When a Zn atom (bonded to 4 O; to 5 O without the defect; 2.27 Å from the defect) at an O vacancy holding one H (charge +1; as H on metal; the missing O was bonded to 1 In and 3 Zn; nearest metals Zn at 1.8 Å, In at 2.1 Å, Zn at 2.3 Å, Zn at 2.5 Å and Zn at 3.6 Å) in amorphous oxide with a metal composition of In:Ga:Zn = 1:1:2 is calculated with r²SCAN (remark: such values missed their lab check; a learned potential made the glass), the ⁶⁷Zn quadrupole coupling constant (C_Q) is 23.1 MHz and the electric field gradient asymmetry parameter is 0.17. We ran rev-vdW-DF2 on r2SCAN+rVV10 geometries on one Sc atom on free-standing monolayer 1T-ZrS2 with one S vacancy in the upper face (remark: not checked against measurements; may not be converged; a trap on the path costs more to leave) and found that its penetration barrier from above, relative to the landing site is 1.17 eV and its activation energy for passing through the sheet from below, starting from the landing site is 1.44 eV. We ran r2SCAN+rVV10 on monolayer SnTe in the SnS structure (at -2% biaxial strain, uniform polarization reversal at fixed lattice, s is the path length over all atoms) (remark: not checked against measurements) and found that its energy at a distance of 0.03 Å along the path minus the initial energy is 0.3 meV per 4-atom cell, its energy at a distance of 0.06 Å along the path minus the initial energy is 0.8 meV per 4-atom cell, its energy at a distance of 0.08 Å along the path minus the initial energy is 1.2 meV per 4-atom cell, its energy at a distance of 0.11 Å along the path minus the initial energy is 1.4 meV per 4-atom cell and its energy at a distance of 0.15 Å along the path minus the initial energy is 1.4 meV per 4-atom cell. We ran LDA on GaN (wurtzite), Ca content 12.5% and Sn content 12.5% of cation sites (zero pressure, one Ga36Ca6Sn6N48 SQS) (remark: not checked against measurements) and found that its open-circuit LA velocity along c, v_L^D is 7.09 km s⁻¹. We ran r2SCAN with spin–orbit coupling on Heusler AlZrCu2 (remark: not checked against measurements) and found that its squared intraband plasma frequency in energy units, ħ²ω_p² is 30.0 eV². We ran optB88-vdW//rev-vdW-DF2 on the SiCl2SiCl3* fragmentation step giving SiCl3* + SiCl2* on a CoSi2(110) slab with an Co/Si mixed termination (remark: the same calculation in rev-vdW-DF2 missed its lab check) and found that its forward barrier E_a,fwd, referenced to the adsorbed reactant is 0.69 eV. We ran r2SCAN+rVV10 on an O vacancy near where Al2O3 meets the (0001) face of 4H-SiC (0.8 Å into the amorphous Al2O3 from interface 1, the Si face, (0001), of 4H-SiC against Al2O3, total charge 0, reaction: the O vacancy + H2 → 2 H on its cations) (remark: one path at one site in one model; not checked against measurements) and found that its forward energy barrier is 1.02 eV, its reverse reaction barrier is 1.38 eV and its reaction energy is -0.36 eV. We ran optB88-vdW//rev-vdW-DF2 on an adlayer of acac on Ni/Si-terminated NiSi(010) (axes b < a < c) (1.73 nm² cell, acac: acetylacetonate) (remark: not checked against measurements; a forced packing, past saturation) and found that its ΔE_f per adsorbate at θ = 4.0 nm⁻² (ref. CH4(g), H2O(g), H2(g)) is 3.78 eV and its ΔE_f per adsorbate at θ = 4.6 nm⁻² (ref. CH4(g), H2O(g), H2(g)) is 4.16 eV. We ran LDA on polar orthorhombic (Pca21) HfO2 with Y on 12.5% of the cation sites and compensating vacancies on 3.12% of the O sites ((111) thin film under +2% epitaxial strain, equal biaxial, one Hf28Y4O62 SQS supercell, single-domain, Cartesian 1 along the longest lattice vector of the polar cell, 3 along +P with fluorite as the zero of polarization) (remark: not checked against measurements; the polar phase is strongly distorted) and found that its elastic tensor component C44 is 71 GPa, its elastic tensor component C55 is 58 GPa and its elastic tensor component C66 is 88 GPa. When zinc on the silicon site in quartz (SiO2) (space group P3221) (lowest formation energy configuration for each q) is calculated with DD-r2SCAN (remark: not checked against measurements), the min eig(P_ij), elastic dipole tensor, q = -2, E_F − E_VBM = 0 (positive for expansion) is 0.3 eV, the middle principal elastic dipole moment at charge -2, Fermi level at VBM (sign convention: positive expands the crystal) is 0.5 eV and the largest principal value of the elastic dipole tensor in charge state -2 with the Fermi level at the VBM (positive for lattice expansion) is 7.0 eV. We ran LDA on wz-AlN with a cation-site Gd concentration of 8.33% ((0001) film, equibiaxial strain 0%, one SQS realization (Al44Gd4N48), single polarization domain) (remark: not checked against measurements) and found that its elastic tensor component C11 is 346 GPa, its elastic tensor component C12 is 143 GPa, its elastic tensor component C13 is 120 GPa, its elastic tensor component C33 is 321 GPa and its elastic tensor component C44 is 101 GPa. When a pair of neutral Si and Zr atoms in vacuum (lowest unrestricted SCF solution located) is calculated with scalar-relativistic PBE0 (remark: unlike r2SCAN's), the difference between the numbers of majority- and minority-spin electrons at 1.5 Å is 0.00 and the difference between the numbers of majority- and minority-spin electrons at 2.2 Å is 2. When AlH2(N(CH3)2) adsorbed on Al-terminated γ-TiAl(110) is calculated with RPBE//rev-vdW-DF2 (remark: the same calculation in rev-vdW-DF2 missed its lab check on binding energies), the Gibbs adsorption energy within the harmonic approximation at 200 °C and 10 Pa is -0.09 eV, the Gibbs adsorption energy within the harmonic approximation at 300 °C and 10 Pa is 0.19 eV and the Gibbs adsorption energy within the harmonic approximation at 400 °C and 10 Pa is 0.46 eV. We ran B2GP-PLYP-D3(BJ)//ωB97X-D3(BJ) on dissociative electron capture by gaseous SiH2(NiPr2) to give SiH(NiPr2)⁻ and atomic hydrogen (remark: not checked against measurements) and found that its thermochemical threshold E_th(0 K) is 2.10 eV. We ran CCSD(T)//PBE0-D3(BJ) on the gas-phase reaction Pt(CH3)3Cp → Pt(CH3)3 + Cp (remark: not checked against measurements) and found that its reaction enthalpy at 298 K is 322.6 kJ mol⁻¹. When a defect pair of germanium on the indium site and nitrogen on the oxygen site in bixbyite In2O3 (charge +3, spin 1/2, on the In site with 6 O at a mean 2.19 Å, about C1 symmetry, nucleus: In with 5 O at 2.09 to 2.17 Å, 3.03 Å from the atom with the most spin) is calculated with r2SCAN on HSE06 geometries (remark: the isotropic part lacks core polarization), the indium-115 isotropic HFC constant is -20.7 MHz and the anisotropic ¹¹⁵In hyperfine interaction constant b (A∥ = a + 2b) is 1.70 MHz.